Simulation summary

| crystal | space group | case | method | remark | result |
|---|---|---|---|---|---|
| cubic InP | #216 | primary P recoil, E$_{recoil}$ = 15.7 eV, single run, T = 0 K, N = 144 atoms, CN = 4 (In), PKA direction [-0.08 -1 -0.75], 33° off the PKA→In bond vector, impact parameter b = 0.7 Å to P 4.1 Å ahead | DFT (r2SCAN) | not checked against measurements | maximum potential energy along the trajectory relative to the perfect crystal 12.85 eV |
| InGaZnO$_4$ | - | primary O recoil, layered, Ga/Zn ordering, b < a < c, PKA with 2 Ga and 2 Zn nearest neighbours, 182 atoms at 0 K, fired in the [0.39 -1 -0.17] direction, 62° from the closest bond, track passing 0.5 Å from the O atom 4.2 Å ahead, one simulation of a 14.3 eV kick | r2SCAN molecular dynamics | may be off, as a trajectory didn't conserve energy well; may depend on the k-points and the cell's size | excess potential energy over the defect-free crystal at t = 2.57 fs 0.64 eV; excess potential energy over the defect-free crystal at t = 4.29 fs 1.44 eV; excess potential energy over the defect-free crystal at t = 6.03 fs 2.26 eV; excess potential energy over the defect-free crystal at t = 8.74 fs 3.37 eV; excess potential energy over the defect-free crystal at t = 12.58 fs 4.99 eV; excess potential energy over the defect-free crystal at t = 19.1 fs 7.88 eV |